First-principles data

rearranged form of amorphous SiO2 with F, one impact of a neutral 5 eV H atom, normally incident, aimed 0.56 Å from F at depth 1.4 Å and 0.92 Å from Si at depth 2.3 Å, substrate temperature 0 K, depths relative to the highest substrate atom, negative above it by r²SCAN molecular dynamics (remark: one trajectory, not a mean; a learned potential made the glass) → gain in potential energy (at 0.3 fs) -0.02 eV, gain in potential energy (at 2.3 fs) 0.03 eV, gain in potential energy (at 4.4 fs) 0.46 eV, gain in potential energy (at 6.7 fs) 2.32 eV, gain in potential energy (at 8.6 fs) 3.70 eV, gain in potential energy (at 10.3 fs) 2.60 eV
Si(100)-(2×1), with one H on each dimer atom, recoil ejection of SiH from the surface, kick 25° from the outward normal at a random open azimuth to the group SiH as a whole, which has 3 Si-Si bonds to the surface and whose Si lies 1.39 Å below the highest atom, 1.18 nm² cell at 0 K, one trajectory after a recoil of 9.44 eV by r²SCAN molecular dynamics → gain in potential energy (at 124.85 fs) 7.40 eV, gain in potential energy (at 175.49 fs) 7.47 eV, gain in potential energy (at 232.69 fs) 7.68 eV
graphite(0001) surface, one impact of a neutral 56 eV Ar atom, normal incidence, impact parameters 0.70 and 0.72 Å to two top-layer C atoms, slab at 0 K, depth measured from the topmost host atom, positive inward by r²SCAN molecular dynamics (remark: the total energy wasn't well conserved; one trajectory, not a mean) → gain in potential energy (at 27.4 fs) 26.31 eV, gain in potential energy (at 38.1 fs) 35.32 eV, gain in potential energy (at 149.8 fs) 15.87 eV, gain in potential energy (at 326.8 fs) 16.22 eV, gain in potential energy (at 480.6 fs) 18.74 eV, gain in potential energy (at 693.3 fs) 14.80 eV
adsorbate-free Pt(111), one impact of a neutral 6.8 eV Xe atom, impact at 30° to the surface normal on a slab at 0 K, incoming line at perpendicular distances of 1.75 and 1.50 Å from two uppermost Pt atoms, depth positive below the highest host atom and negative above by r²SCAN molecular dynamics (remark: one trajectory, not a mean) → gain in potential energy (at 401.5 fs) 1.21 eV
bare m-HfO$_2$(-111) surface, one impact of a neutral 25 eV H atom, normally incident, aimed 0.80 Å from O at depth 1.2 Å and 1.59 Å from Hf at depth 1.2 Å, substrate temperature 0 K, depths relative to the highest substrate atom, negative above it by r²SCAN molecular dynamics (remark: one trajectory, not a mean) → gain in potential energy (at 31.6 fs) 0.77 eV, gain in potential energy (at 71.7 fs) 0.42 eV
adsorbate-free W(100), one impact of a neutral 25 eV He atom, perpendicular impact on a slab at 0 K, lateral offsets of 0.42 Å from an uppermost W and 1.76 Å from W lying 1.5 Å below the top, depth positive below the highest host atom by r²SCAN molecular dynamics (remark: one trajectory, not a mean) → gain in potential energy (at 0.4 fs) 0.02 eV, gain in potential energy (at 2.2 fs) 0.10 eV, gain in potential energy (at 4.1 fs) 0.25 eV, gain in potential energy (at 6 fs) 1.48 eV, gain in potential energy (at 8.5 fs) 21.18 eV, gain in potential energy (at 11 fs) 2.78 eV
clean Si$_{0.5}$Ge$_{0.5}$(100) with the p(2×2) buckled-dimer reconstruction, one impact of a neutral 25 eV Ar atom, incident along the normal, aimed at a point 0.1 Å from the highest Si atom, on a line that passes 0.10 Å from Si 0.9 Å below the top and 1.97 Å from Ge 3.1 Å below the top, slab at 0 K, depths below the host's highest atom, negative above it by r²SCAN molecular dynamics (remark: one trajectory, not a mean) → gain in potential energy (at 275.6 fs) 12.79 eV, gain in potential energy (at 443.5 fs) 12.22 eV
uncovered MgO(100) substrate, recoil ejection of O from the surface, kick 25° from the outward normal at a random open azimuth to the O atom, which has 5 O-Mg bonds to the surface and is outermost, 1.41 nm² cell at 0 K, one trajectory after a recoil of 13.17 eV by r²SCAN molecular dynamics → gain in potential energy (at 43.91 fs) 8.99 eV, gain in potential energy (at 54.09 fs) 9.31 eV, gain in potential energy (at 64.94 fs) 9.86 eV
single-layer MoS$_2$ nanosheet, one impact of a neutral 5 eV H atom, normal incidence, impact parameters 1.44 and 1.89 Å to two top-layer S atoms, slab at 0 K, depth measured from the topmost host atom, positive inward by r²SCAN molecular dynamics (remark: one trajectory, not a mean) → gain in potential energy (at 12.7 fs) 0.43 eV, gain in potential energy (at 16.8 fs) 0.15 eV, gain in potential energy (at 21.1 fs) 0.07 eV, gain in potential energy (at 27.1 fs) 0.00 eV, gain in potential energy (at 31.2 fs) 0.07 eV, gain in potential energy (at 73.4 fs) 0.09 eV
(100)-oriented TiN with 1.4 × 10¹⁴ chlorine atoms/cm² added to its bare surface, recoil ejection of Cl from the surface, single trajectory, topmost Cl bonded to 1 surface Ti atom and given 4.477 eV of kinetic energy along the outward normal, 0.71 nm² supercell, T = 0 K by r²SCAN molecular dynamics (remark: the fragment may still share charge with the slab where its flight was stopped) → gain in potential energy (at 10.5 fs) 0.59 eV, gain in potential energy (at 22.88 fs) 1.46 eV, gain in potential energy (at 37.06 fs) 2.13 eV, gain in potential energy (at 50.33 fs) 2.45 eV, gain in potential energy (at 67.17 fs) 2.60 eV
bare Pd(110), recoil ejection of Pd from the surface, kick along the outward normal to the Pd atom, which has 7 Pd-Pd bonds to the surface and is outermost, 0.86 nm² cell at 0 K, one trajectory after a recoil of 5.061 eV by r²SCAN molecular dynamics → gain in potential energy (at 196.98 fs) 4.46 eV, gain in potential energy (at 250.98 fs) 4.51 eV
restructured model of amorphous Si$_3$N$_4$ containing NH$_2$ and NH, one impact of a neutral 5 eV H atom, normally incident, aimed 1.12 Å from N at depth 4.2 Å and 0.41 Å from Si at depth 5.2 Å, substrate temperature 0 K, depths relative to the highest substrate atom, negative above it by r²SCAN molecular dynamics (remark: the total energy wasn't well conserved; one trajectory, not a mean; a learned potential made the glass) → gain in potential energy (at 0.3 fs) -0.02 eV, gain in potential energy (at 2.3 fs) -0.03 eV, gain in potential energy (at 4.4 fs) -0.03 eV, gain in potential energy (at 6.4 fs) -0.04 eV, gain in potential energy (at 8.4 fs) -0.05 eV, gain in potential energy (at 10.4 fs) -0.06 eV
bare α-Al2O3(0001), recoil ejection of Al from the surface, 25.2 eV Al recoil perpendicular to and away from the surface, site 1.01 Å below the outermost atom, 6 Al–O surface bonds, cell area 1.37 nm², 0 K, one run by r²SCAN molecular dynamics → gain in potential energy (at 4.08 fs) 2.23 eV, gain in potential energy (at 8.41 fs) 4.06 eV, gain in potential energy (at 12.19 fs) 4.90 eV, gain in potential energy (at 17 fs) 7.13 eV, gain in potential energy (at 21.4 fs) 9.53 eV, gain in potential energy (at 27.4 fs) 12.24 eV